transition-state theory on r²SCAN+rVV10 gives HfCl4 adsorbed on a full inhibitor layer of butanethiol (bound by BuSH + NH2* → C4H9S* + NH3; 3.4 per nm²) on (2×1)-reconstructed Si(100) with each dimer capped by one NH$_2$ and one H (NH$_2$ groups all on the same side of the row) (cell footprint 1.18 nm²) (remark: not checked against measurements; with estimated vibrations) an Arrhenius activation energy for molecular desorption (250 °C) of 0.83 eV, a base-10 logarithm of the Arrhenius A factor for non-dissociative desorption in s⁻¹ at 250 °C of 17.0, a log10(k$_{des}$/s⁻¹) for molecular desorption at 150 °C of 7.1, a log10(k$_{des}$/s⁻¹) for molecular desorption at 250 °C of 9.0 and a log10(k$_{des}$/s⁻¹) for molecular desorption at 350 °C of 10.3.
transition-state theory on rev-vdW-DF2//r²SCAN+rVV10 gives Co(CO)3(NO) adsorbed on a full inhibitor layer of aniline (bound by aniline → C6H6N* + ½ H2; 4.5 per nm²), less one molecule per cell, on bare TiN(100) surface (1.78 nm² supercell, gas pressure 10 Pa) (remark: not checked against measurements; it binds more strongly between the inhibitors; rates may be too high at low temperature; with estimated vibrations) a log10 of the equilibrium fractional coverage by the intact molecule at 250 °C, ignoring reactions of -10.2.
transition-state theory on r²SCAN+rVV10 predicts that the reaction Ru(dmpd)* + H2 → RuH(dmpd)* + H* (with that H on an atom that held the fragment) on amorphous Si3N4 with 4.3 NH2 and 4.3 NH per nm², carrying the product of N-H* + Ru(dmpd)2 → N-Ru(dmpd)* + Hdmpd (1.16 nm² cell, gas at 10 Pa) (remark: not checked against measurements; its edge-sharing tetrahedra may be unusually reactive; one patch of a glass that a learned potential made; the precursor's own reaction is doubtful; the slab has a lower form) has an Arrhenius activation energy of the surface reaction starting from the adsorbed state at 250 °C of 0.49 eV, a base-10 logarithm of the Arrhenius A factor for reaction from the adsorbed precursor state in s⁻¹ at 250 °C of 13.0, a common logarithm of the forward reaction rate coefficient (per second, from the adsorbed state) at 250 °C of 8.3, a log10(k_−1/s⁻¹) for the reverse step at 250 °C of 7.6 and a log10(r$_{fwd}$ / s⁻¹) per site at 250 °C, reverse reaction neglected of -1.4.
RPBE//r²SCAN+rVV10 gives the reaction Ru(EtCp)(dmpd) → C14H19Ru* + H* (by C-H scission, with the H going to the surface's N; Ru(EtCp)(dmpd) = (2,4-dimethylpentadienyl)(ethylcyclopentadienyl)ruthenium) on pristine cubic TaN(100), distorted (cell footprint 1.54 nm²) (remark: r2SCAN+rVV10 missed its lab check on barriers; a higher saddle may lie on the way; a structure isn't fully relaxed; crowded by its periodic images; its electronic state is in doubt; the adsorbed molecule has a nearly broken bond; the ideal slab's distortion is peculiar to this cell) a surface reaction barrier starting from the adsorbed state of 1.12 eV.
transition-state theory on rev-vdW-DF2//r²SCAN+rVV10 predicts that the reaction O-H* + TiBr4 → O-TiBr3* + HBr at a full inhibitor layer of (dimethylamino)trimethylsilane (bound by SiMe3(NMe2) + H* → SiC3H9* + C2H7N; 2.8 per nm²), less one molecule per cell, on amorphous SiO$_2$ with 4.1 OH/nm² (1.45 nm² supercell, gas pressure 10 Pa) (remark: not checked against measurements; one patch of a glass that a learned potential made; the slab has a lower form; with estimated vibrations) has an Arrhenius activation energy of the surface reaction starting from the adsorbed state at 400 °C of 0.70 eV, a common logarithm of the forward reaction rate coefficient (per second, from the adsorbed state) at 400 °C of 7.6, a log10(k_−1/s⁻¹) for the reverse step at 400 °C of 9.3 and a log10 of the reactive sticking coefficient at 400 °C of -6.9.
r²SCAN+rVV10 gives the reaction [C6H6N]* + GaCl3 → Cl* + [C6H6N]GaCl2 at a full inhibitor layer of aniline (bound by aniline + OH* → C6H6N* + H2O; 4.2 per nm²), less one molecule per cell, on amorphous HfO2 with 6.7 OH per nm² (1.19 nm² cell) (remark: not checked against measurements; from a constrained structure, not a true saddle; one patch of a glass that a learned potential made) a saddle-point energy relative to the isolated reactants of -0.59 eV and a surface reaction barrier starting from the adsorbed state of 0.60 eV.
transition-state theory on optB88-vdW//r²SCAN+rVV10 gives the reaction Si(OH)(OtBu)3 → C12H27O4Si* + H* (by O-H scission; Si(OH)(OtBu)3 = tris(tert-butoxy)(hydroxy)silane) at a full inhibitor layer of butanethiol (bound by BuSH → C4H9S* + ½ H2; 5.7 per nm²) on bare Ru(0001) (1.57 nm² cell, gas at 10 Pa) (remark: not checked against measurements; a surface atom is drawn up, over an unknown barrier; from a constrained structure, not a true saddle; the final products' energy is unknown; with estimated vibrations) a log10 of the net rate per site in s⁻¹ at 150 °C, ignoring competing reactions of -73.7, a log10 of the net rate per site in s⁻¹ at 250 °C, ignoring competing reactions of -60.1 and a log10 of the net rate per site in s⁻¹ at 350 °C, ignoring competing reactions of -50.8.
transition-state theory on ωB97M-V//r²SCAN+rVV10 predicts that the reaction MoO2(acac)* + H2 → (MoO2(acac)·H2)* (with its H-H bond parted) on hydroxylated monoclinic ZrO2(-111), with 4.5 bridging OH per nm², carrying the product of O-H* + MoO2(acac)2 → O-MoO2(acac)* + Hacac (1.33 nm² cell, gas at 10 Pa) (remark: not checked against measurements; a lower path may exist; its electronic state is in doubt; the product can fall back, so it assumes a further step that takes 1 s; with estimated vibrations) has a log10 of the net rate per site in s⁻¹ at 150 °C, ignoring competing reactions of -14.9, a log10 of the net rate per site in s⁻¹ at 250 °C, ignoring competing reactions of -11.5, a log10 of the net rate per site in s⁻¹ at 350 °C, ignoring competing reactions of -9.1 and a log10 of the net rate per site in s⁻¹ at 450 °C, ignoring competing reactions of -7.6.
r²SCAN+rVV10 gives the reaction MoCl5 → MoCl4* + Cl* at a full inhibitor layer of FC6H4NH2 (bound by FC6H4NH2 + OH* → C6H5NF* + H2O; 3.6 per nm²), less one molecule per cell, on amorphous Al$_2$O$_3$ with 7.2 OH/nm² (cell footprint 1.11 nm²) (remark: an unconfirmed saddle; one patch of a glass that a learned potential made; the slab has a lower form) a Bader charge of the reacting Al atom at the transition state of 2.57 e, a Bader charge of the reacting O atom at the transition state of -1.55 e, a Bader charge of the reacting Mo atom at the transition state of 1.90 e and a Bader charge of the reacting Cl atom at the transition state of -0.79 e.
rev-vdW-DF2//r²SCAN+rVV10 gives the reaction Ru(EtCp)2 → C14H17Ru* + H* (by C-H scission; Ru(EtCp)2 = bis(ethylcyclopentadienyl)ruthenium) at a full inhibitor layer of ethanol (bound by EtOH + OH* → C2H5O* + H2O; 3.4 per nm²), less one molecule per cell, on amorphous MoO3 with 4.1 OH per nm² (a model of molybdenum's native oxide) (1.46 nm² cell) (remark: not checked against measurements; from a constrained structure, not a true saddle; its electronic state is in doubt; one patch of a glass that a learned potential made; the adsorbed precursor is ionized, so this holds only at about one per cell) a surface reaction barrier starting from the adsorbed state of 1.24 eV.
r²SCAN+rVV10 predicts that the reaction Hf(NMe2)4 → C8H23HfN4* + H* (by C-H scission; Hf(NMe2)4 = tetrakis(dimethylamido)hafnium) at a full inhibitor layer of FC6H4NH2 (bound by FC6H4NH2 → C6H5NF* + ½ H2; 2.7 per nm²), less one molecule per cell, on clean W(110) (cell footprint 1.48 nm²) (remark: not checked against measurements) has a saddle-point energy relative to the isolated reactants of -1.11 eV, a surface reaction barrier starting from the adsorbed state of 0.07 eV, an inhibitor-induced shift in transition-state energy (inhibited minus uninhibited surface, each at its best site) of 2.51 eV and a final-state energy with products adsorbed, relative to reactants at infinite separation of -2.03 eV.
r²SCAN+rVV10 gives MoCl5 adsorbed on a full inhibitor layer of aniline (bound by aniline → C6H6N* + ½ H2; 3.0 per nm²), less one molecule per cell, on clean Rh(111) (cell footprint 0.99 nm²) (remark: not checked against measurements; r2SCAN+rVV10's magnetism here may be an artefact) an adsorption energy for molecular (undissociated) adsorption, negative if favorable of -3.18 eV.